First-principles data

CdB2SiO6 (#148), in the unit cell of CdB2GeO6
functional: DFT-r2SCAN
ε_s: 11

Nb3Pd2 (#139)
functional: DFT-HSE06
cell volume per atom: 16 Å^3/atom

CaMgSeS (#38), -2.4% uniaxial strain parallel to [010]
functional: DFT-HSE06
lowest zone-center optical phonon frequency (negative if imaginary): -123.5 cm⁻¹

MnRu4Ga3 (#166)
functional: DFT-PBEsol
remark: not the ground state
net magnetization: 0.3 μB/atom

Mg6ZnSi (#200)
functional: DFT-HSE06
remark: without LO-TO splitting
top zone-centre optical mode: 399 cm⁻¹

Na2CoSnI6 (#146)
functional: DFT-PBEsol
ΔE_f: -0.8 eV per atom

hexagonal WSi2 (P6222), +2% biaxial strain in the (10-10) plane
functional: DFT-PBEsol
strain energy: 17.00 meV atom⁻¹
mean in-plane stress σ_∥ (positive = tensile): 9.893 GPa

MgHgTe2 (P-4m2), -1% biaxial strain in the (001) plane
functional: B3LYP+SOC
theoretical energy band gap: 1.2 eV